Calculated properties

Crystal & Space group & Theory & Formation energy [eV per atom] \\
\hline
tetragonal ZnGa2SnP4 & I-4 & DFT (r2SCAN) & -0.4 \\
Bi4Ge5O14(BO3)F & Pm & r2SCANh & -1.7 \\